First-principles data

GGA-PBE run on Fe2NiPd (P4/mmm) finished: heat of formation = -0.04 eV per atom
r²SCAN run on B2 AuHo (remark: 4f moments left out) finished: total magnetic moment per atom = 0.00 μ_B/atom